Simulation summary

Q: What does HSE06 ΔSCF on r²SCAN geometries give for the Ag_Zn-Al_Zn associate in zincblende zinc monosulfide (charge 0, atom: Ag with 4 S at 2.48 to 2.51 Å, part of the defect) (remark: such values missed their lab check, which had only other elements)?
A: The core-level Ag 3d binding-energy shift (relative to Ag on Zn's site at charge -1) is 0.48 eV.

Task: estimate the r²SCAN ΔSCF result for Ag on Cd's site next to interstitial H in zinc-blende CdTe in F-43m (charge 0, atom: Ag with 1 H at 2.06 Å and 3 Te at 2.72 Å, part of the defect) (remark: such values missed their lab check, which had only other elements).
Answer: core-level Ag 3d binding-energy shift (relative to Ag on Cd's site at charge -1) 0.79 eV, initial-state part of the Ag 3d shift (relative to Ag on Cd's site at charge -1) 0.84 eV and final-state (screening) part of the Ag 3d shift (relative to Ag on Cd's site at charge -1) -0.05 eV